Calculated properties

Q: What does DFT-HSE06 give for Ru on Al's site in InAl3As4 (space group P-43m) (an ordered alloy) (remark: a charge may not be stable)?
A: The minimum stable charge state is -2 e.

Q: What does RPBE//rev-vdW-DF2 give for MoH2(NH3)Cp2 adsorbed on Mo/N-terminated β-Mo2N(001) (remark: the same calculation in rev-vdW-DF2 missed its lab check; an adsorbate's ring lies on the surface, and has nearly left its metal)?
A: The ΔEf [Mo(s), CH₄(g), NH₃(g), H₂(g) reference] is 12.28 eV.

Task: estimate the DFT-r2SCAN result for an O atom (bonded to 2 In, 1 Ga and 1 Zn; 3.30 Å from the defect) at an O vacancy (charge 0; the missing O was bonded to 1 In, 1 Ga and 1 Zn; nearest metals In at 1.8 Å, Ga at 2.5 Å, Zn at 2.6 Å, Zn at 2.7 Å and In at 3.3 Å) in amorphous In-Ga-Zn oxide (In:Ga:Zn = 3:2:1) (remark: such values missed their lab check; a learned potential made the glass; it may ionize in a larger cell).
Answer: ¹⁷O quadrupolar coupling constant C_Q -2.57 MHz and electric-field-gradient (EFG) asymmetry η 0.43

Task: estimate the DFT-HSE06 result for the complex formed by a vacancy on the O sublattice and a W-on-Hf substitution in ordered Hf₀.₅Zr₀.₅O₂ (space group Pc) (polar orthorhombic phase, Hf and Zr in alternate (001) planes, charge 0, spin 1, on the O site with 2 Hf and 2 Zr at a mean 2.19 Å, about C1 symmetry, nucleus: O with 1 W at 2.07 Å, 1 Hf at 2.12 Å and 1 Zr at 2.12 Å, 2.07 Å from the atom with the most spin).
Answer: p-orbital spin population in the atom's PAW sphere 0.014 electrons

Task: estimate the DFT-HSE06 result for the complex formed by a vacancy on the O sublattice and a Mg-on-Si substitution in alpha-quartz silica (space group P3₂21) (overall spin moment 0 μB when the defect charge is 0, 1 μB when it is -1, metastable arrangement when it is 0) (remark: it has rearranged away from the named sites).
Answer: (0/1-) acceptor level above the valence band 4.21 eV and (0/1-) acceptor level below the conduction band 3.61 eV

Task: estimate the r²SCAN+rVV10 result for a free-standing (-111) film of 6 cation layers cut from monoclinic (P21/c) ZrO2 (bare, doped with 1 Ca for Zr and 1 O vacancy per 44 Å² cell, dopants in the outermost cation layer) (remark: not checked against measurements).
Answer: site-averaged calcium effective coordination number 4.9, average bond length d_avg at the Ca site 2.307 Å, average net Bader charge per Ca atom 1.61 e, shortest Ca–V_O distance 2.09 Å and average change in host bond vectors far from the dopant sites 0.01 Å

Q: What does r²SCAN+rVV10 give for a freestanding (101)-oriented ZrO₂ thin film 8 cation layers thick, cut from the ferroelectric orthorhombic Pca2_1 phase (polar axis ∥ c, 1 O removed and 1 NH put in instead at each surface of a 37 Å² cell) (remark: not checked against measurements; it may have no barrier to the lower form; only metastable)?
A: The interlayer relaxation between cation layers 3 and 4 relative to the bulk (numbered from the positive polar surface) is -3.6 %, the interlayer relaxation between cation layers 4 and 5 relative to the bulk (numbered from the positive polar surface) is 1.7 %, the interlayer relaxation between cation layers 5 and 6 relative to the bulk (numbered from the positive polar surface) is 1.3 % and the interlayer relaxation between cation layers 6 and 7 relative to the bulk (numbered from the positive polar surface) is 4.7 %.

Q: What does DFT-HSE06 give for the complex formed by a Zn-on-Ga substitution and a B-on-Ga substitution in gallium nitride (most favourable atomic arrangement for each defect charge) (remark: not checked against measurements)?
A: The Ω_rel at q = 0 is -4.8 Å^3, the dE_f/dε for biaxial strain in the (001) plane, tension positive, q = 0 is 39 meV/%, the strain derivative of the defect formation energy for uniaxial stress along [100] (tensile strain positive), charge state 0, minimum over defect orientations is -10 meV/% and the highest slope of formation energy vs. tensile strain among defect orientations, uniaxial stress along [100], charge 0 is 53 meV/%.

Task: estimate the PBEsol ΔSCF on r²SCAN+rVV10 geometries result for an O atom (in CHO2; bonded to C, and to La of the surface; accepting 3 H bonds from O) of reacted HCOOH (split into CHO2 (on La) and H (on O)) on (0001)-oriented hexagonal La₂O₃ with a hydroxylated surface carrying 10.0 OH sites per nm² (coverage = 0.83/nm2) (remark: not checked against measurements; one of several forms of this termination; the surface is metastable, as it has a lower form; other products may be lower; a little less sure, as it converged slowly).
Answer: O 1s BE shift (reference: O attached to C in HCOOH vapor) -3.68 eV

Q: What does r²SCAN ΔSCF on HSE06+D3(BJ) geometries give for an O atom (bonded to 3 Hf at 2.02 to 2.25 Å; 1.9 Å from the defect's centre; 4.9 Å into the amorphous HfO2 from the interface) at an O vacancy (charge +2; 5.1 Å into the amorphous HfO2 from the interface) in a stack of amorphous HfO2 on monolayer MoS2 (remark: atoms' shifts narrowly missed their lab check; one small model of the interface; includes a wider rearrangement of the stack)?
A: The O 1s core-electron binding energy shift (ΔCEBE), zeroed at the interior average of the amorphous HfO₂ film without the defect is 0.92 eV.

Q: What does rev-vdW-DF2 give for an ordered monolayer of the amine C6H7N (R-NH2 → RNH2*, R = phenyl) on bare AlN(10-10) (3.24 molecules per nm², 1 per cell) (remark: this kind of calculation missed its lab check; protons moved, so the layer isn't quite the equation's product)?
A: The monolayer thickness d between the uppermost atoms of the uncoated substrate and of the molecules, neglecting H is 4.2 Å.

Task: estimate the r²SCAN molecular dynamics result for a PKA on the Al sublattice of aluminum oxide (corundum lattice, 190-atom box at 0 K, struck atom with 6 bonds to O, knock-on direction tilted roughly 3° from [0001̄], 61° from heading straight at a bonded atom, Al atom 3.8 Å ahead lying 0.2 Å off the initial line of flight) (remark: this method missed its lab check in oxides; an atom ends near the limit at which its site counts as vacant; there may be one vacancy fewer).
Answer: minimum recoil energy to create a vacancy–interstitial pair of either the recoiling atom or another atom 59.0 eV

Task: estimate the optB88-vdW on rev-vdW-DF2 geometries result for an ordered monolayer of the carboxylic acid C7H6O2 (R-COOH → RCOO* + ½ H2, R = phenyl) on clean tungsten (110) surface (grafting density 4.04 molecules/nm², 2 per simulation cell) (remark: this kind of calculation missed its lab check; such changes were mostly too negative; noisy by about 0.05 eV; a carboxylate has bent over, and binds through its carbon too; a ring has leant over, and binds through its carbons).
Answer: work function difference (coated minus uncoated) -1.51 eV

Task: estimate the ωB97M-V//ωB97X-D3(BJ) result for the gas-phase dissociation Sn(OH)(iPr-amd) → Sn(OH) + iPr-amd (iPr-amd: N,N'-diisopropylacetamidinato) (remark: not checked against measurements).
Answer: bond cleavage energy at 0 K 3.58 eV

Task: estimate the RPBE//rev-vdW-DF2 result for CH₂CH(ads) → C₂H₂(ads) + H(ads) on the Rh(100) surface (remark: not checked against measurements).
Answer: reaction energy E_rxn, non-interacting separate adsorbates -0.56 eV

Task: estimate the rev-vdW-DF2//r²SCAN+rVV10 result for the ligand transfer F* + SiCl3(CH3) → Cl* + SiFCl2(CH3), which hands Cl to a top Li atom (originally bonded to 5 F) on LiF(100) (1.18 nm² cell) (remark: not checked against measurements; the product has a lower form).
Answer: reaction energy from the separated reactants to the separated products 1.36 eV and reaction energy of the product desorption step 0.77 eV

Q: What does transition-state theory on rev-vdW-DF2//r²SCAN+rVV10 give for the reaction N-H* + ZnEt2 → N-ZnEt* + C2H6 (first ligand exchange) on aminated monoclinic HfO2(001), with 3.8 bridging NH2 and 3.8 bridging OH per nm² (1.06 nm² cell) (remark: r2SCAN+rVV10 missed its lab check on barriers)?
A: The log10 of the pseudo-first-order rate constant (s⁻¹) for reaction of a free site with the gas at 1 Torr and 100 °C is -6.0, the log10 of the pseudo-first-order rate constant (s⁻¹) for reaction of a free site with the gas at 1 Torr and 200 °C is -4.5, the log10 of the pseudo-first-order rate constant (s⁻¹) for reaction of a free site with the gas at 1 Torr and 300 °C is -3.5, the log10 of the pseudo-first-order rate constant (s⁻¹) for reaction of a free site with the gas at 1 Torr and 400 °C is -2.8, the log10 k for the surface reaction of the adsorbed reactant (k in s⁻¹, 100 °C) is -3.6 and the log10 k for the surface reaction of the adsorbed reactant (k in s⁻¹, 200 °C) is 0.1.

Task: estimate the HSE06 on r²SCAN geometries result for a Zn atom (bonded to 4 O; 2.98 Å from the defect) at an O vacancy holding two H (charge +2; as one H on metal and a hydroxyl; the missing O was bonded to 2 Ga and 1 Zn; nearest metals Ga at 1.8 Å, Ga at 1.9 Å, Zn at 3.2 Å, Ga at 3.4 Å and Ga at 3.5 Å) in amorphous Ga-Zn oxide (Ga:Zn = 2:1) (remark: such values missed their lab check; a learned potential made the glass).
Answer: ⁶⁷Zn quadrupolar coupling constant C_Q 22.0 MHz

Q: What does r²SCAN+rVV10 give for a surface Co atom (bonded to 7 Si, and to Mo of the adsorbate; 0.8 Å below the adsorbate-free surface's top heavy atom) beside intact adsorbed MoOCl4 on uncovered (111) face of CoSi₂ with a terminal silicon–cobalt–silicon trilayer (coverage = 0.91/nm2) (remark: partly dissociated, with a bond stretched by over 18%; at best metastable, as a reacted form is lower)?
A: The smallest bonded Co–Si distance is 2.20 Å, the largest bond length d(Co–Si) is 2.32 Å and the Co(surface)-Mo(adsorbate) bond distance is 2.82 Å.

Task: estimate the DFT-r2SCAN result for Ta at the Σ3 (112)[1-10] symmetric tilt grain boundary in fcc Ir (1.38 solute atoms per nm²) (remark: this method missed its lab check; the solute's site lies off the boundary plane).
Answer: segregation energy at the most stable site, relative to the most stable site in bulk Ir (negative = bound) 0.17 eV

Q: What does a mean-field microkinetic model on rev-vdW-DF2 (worse than guessing on published processes) give for thermal atomic layer deposition of nickel on Ni(111) from bis(cyclopentadienyl)nickel, then HI, then H₂ (doses: 10 Pa for 2 s then 100 Pa for 10 s then 100 Pa for 10 s, with 5 s purges) (remark: this model missed its lab check; the model has no sink for the precursor's carbon, so any that stays limits growth; etching; that may be false, as this functional puts deposition too far uphill)?
A: The net Ni loading per cycle at T = 400 °C is -0.91 atoms/nm².

Q: What does DFT-r2SCAN give for an O atom (bonded to 4 Zn; 2.80 Å from the defect) at an O vacancy (charge 0; the missing O was bonded to 1 Ga and 3 Zn; nearest metals Zn at 1.4 Å, Zn at 1.8 Å, Zn at 1.8 Å, Ga at 3.2 Å and Zn at 3.2 Å) in a-GaZnO (Ga:Zn = 1:2) (remark: not checked against measurements; a learned potential made the glass; includes a lasting rearrangement of the glass; with the core hole its sign may differ)?
A: The initial-state chemical shift of the O 1s binding energy from its mean in the defect-free film is -0.38 eV and the initial-state O 1s core-level shift (CLS) from the same atom's binding energy in the pristine structure is 0.21 eV.

Q: What does r²SCAN ΔSCF on r²SCAN+rVV10 geometries give for a surface Pt atom (bonded to 9 Pt, and to Cl of the adsorbate; level with the adsorbate-free surface's top heavy atom; one of 3 alike) beside reacted Si2Cl6 (split into Cl3Si (on Pt), Cl2Si (on Pt) and Cl (on Pt)) on bare Pt(111) surface (coverage = 0.94/nm2) (remark: its lab check passed, but had no case like this; other products may be lower)?
A: The Pt 4f7/2 core-level binding energy (CLBE, Fermi-level reference, aligned to one measured peak) is 70.99 eV, the Pt 4f7/2 relative binding energy (substrate line set to zero) is -0.08 eV, the initial-state contribution to the Pt 4f7/2 core-level shift relative to the substrate peak is -0.18 eV and the final-state component of the Pt 4f7/2 CLS (referenced to the substrate line) is 0.10 eV.

Q: What does G0W0@ωB97X-D3(BJ)//ωB97X-D3(BJ) give for gaseous Mn(CO)3 (name: tricarbonylmanganese) (remark: not checked against measurements)?
A: The EB of occupied level 1 (numbered from the HOMO, degenerate levels grouped) is 6.6 eV, the EB of occupied level 2 (numbered from the HOMO, degenerate levels grouped) is 7.0 eV, the EB of occupied level 3 (numbered from the HOMO, degenerate levels grouped) is 7.5 eV, the EB of occupied level 4 (numbered from the HOMO, degenerate levels grouped) is 8.4 eV, the EB of occupied level 5 (numbered from the HOMO, degenerate levels grouped) is 8.6 eV and the EB of occupied level 6 (numbered from the HOMO, degenerate levels grouped) is 8.9 eV.